Calculated properties

| crystal | symmetry | system | functional | remark | germanium-73 hyperfine tensor eigenvalue closest to zero [MHz] | ⁷³Ge principal hyperfine coupling constant of intermediate magnitude [MHz] | largest-magnitude principal value of the ⁷³Ge hyperfine tensor [MHz] |
|---|---|---|---|---|---|---|---|
| diamond-cubic germanium | Fd-3m | carbon at an interstitial site, at the measured lattice, charge +1, spin 1/2, about C2v symmetry, nucleus: Ge with 4 Ge at 2.39 to 2.45 Å, 3.53 Å from the atom with the most spin, mean of 2 alike | HSE06 hybrid DFT | the isotropic part lacks core polarization | -9.53 | -9.70 | -17.2 |